N(CH3)2 transfer from Al(N(CH3)2)3F* to the Al-terminated RuAl(100) surface to give Al(N(CH3)2)2F* and N(CH3)2*; rev-vdW-DF2 (remark: this method missed its lab check); activation energy (Ea) relative to the adsorbed reactant state: 0.55 eV
reaction Rh(EtCp)(cod)* → Rh(cyclo[C(CHCH3)CHCHCHCH])(cod)* + H* on Rh(111), cod: 1,5-cyclooctadiene; RPBE//rev-vdW-DF2 (remark: the reactant is unbound in this method, so this means little); activation energy (Ea) relative to the adsorbed reactant state: 0.69 eV
decomposition of adsorbed SiClCH3 to adsorbed CH3 and adsorbed SiCl on the Mo(110) surface; rev-vdW-DF2 (remark: this method missed its lab check); activation energy (Ea) relative to the adsorbed reactant state: 0.35 eV
the reaction Zn(C2H5)(acac)* → Zn(C2H5)* + acac* on Ir(111), acac: acetylacetonate; RPBE//rev-vdW-DF2; activation energy (Ea) relative to the adsorbed reactant state: 0.04 eV; transition-state energy referenced to the vapour-phase reactant: 0.00 eV
dissociation of adsorbed CHCHCCH into adsorbed CHCCHC and H on Cu(111); rev-vdW-DF2 (remark: this method missed its lab check); activation energy (Ea) relative to the adsorbed reactant state: 1.67 eV
CH3CHC* → CH2CHC* + H* on the N-terminated ε-TaN(10-11) surface; rev-vdW-DF2 (remark: this method missed its lab check); activation energy (Ea) relative to the adsorbed reactant state: 0.69 eV
aluminum–ligand bond scission Al(CH3CH(CH2)CH3)(CH2CHCH2)* → Al(CH2CHCH2)* + CH3CH(CH2)CH3* on Al/Co-terminated CoAl(110); r²SCAN+rVV10//rev-vdW-DF2 (remark: the same calculation in rev-vdW-DF2 missed its lab check; the slab's lower magnetic state isn't used); activation energy (Ea) relative to the adsorbed reactant state: 1.00 eV
dissociation of adsorbed CH3CHNHCH3 into adsorbed CH3CNHCH3 and H on Ru(10-15); r²SCAN+rVV10//rev-vdW-DF2 (remark: the same calculation in rev-vdW-DF2 missed its lab check); activation energy (Ea) relative to the adsorbed reactant state: 0.55 eV
cleavage of bromine from surface-bound MoOBr, with MoO and Br both staying adsorbed, on Mo3Si(110) terminated by silicon; rev-vdW-DF2 (remark: this method missed its lab check); activation energy (Ea) relative to the adsorbed reactant state: 0.61 eV
the reaction SiClI2* → SiI2* + Cl* on Si-terminated hexagonal MoSi2(10-11); optB88-vdW//rev-vdW-DF2 (remark: the same calculation in rev-vdW-DF2 missed its lab check; the surface itself rearranges); activation energy (Ea) relative to the adsorbed reactant state: 0.50 eV
the reaction CNH* → NH* + C* on Si-terminated ZrSi2(021) (axes c < a < b); RPBE//rev-vdW-DF2; activation energy (Ea) relative to the adsorbed reactant state: 0.84 eV
surface reaction CHCHCH_ads → C2H2_ads + CH_ads at the Al/Ir-terminated (110) surface of IrAl; RPBE//rev-vdW-DF2 (remark: a much lower path may exist); activation energy (Ea) relative to the adsorbed reactant state: 1.50 eV
the reaction Ti(CH3)(Cp)* → Ti(CH3)* + (Cp)* on Si-terminated C54-TiSi2(111); r²SCAN+rVV10//rev-vdW-DF2 (remark: the same calculation in rev-vdW-DF2 missed its lab check); activation energy (Ea) relative to the adsorbed reactant state: 1.55 eV
CH2OH* dissociation to HCHO* and H* on the Mo/N termination of β-Mo2N(001); r²SCAN+rVV10//rev-vdW-DF2 (remark: the same calculation in rev-vdW-DF2 missed its lab check; the program warned about an electronic state); activation energy (Ea) relative to the adsorbed reactant state: 0.69 eV
SiFI3* -> SiI3* + F* on IrSi(011) with Si termination, in the b < a < c setting; RPBE//rev-vdW-DF2 (remark: the path may rise further; only an estimate, as no saddle converged; the reactant is unbound in this method, so this means little); activation energy (Ea) relative to the adsorbed reactant state: 0.45 eV
CH3C(CH2)N(ads) → CH3CN(ads) + CH2(ads) on CoSi2(111) with Si termination; r²SCAN+rVV10//rev-vdW-DF2 (remark: the same calculation in rev-vdW-DF2 missed its lab check); activation energy (Ea) relative to the adsorbed reactant state: 1.54 eV